DFT results

| crystal | space group | case | method | remark | workfunction [eV] |
|---|---|---|---|---|---|
| Hf2CSi(100) slab | Pmn21 | 4.8 Å film | PBE | - | 3.20 |
| intermetallic CaMnSn(100) slab | P4/nmm | 4.4 Å film | r2SCAN | not the ground state | 3.16 |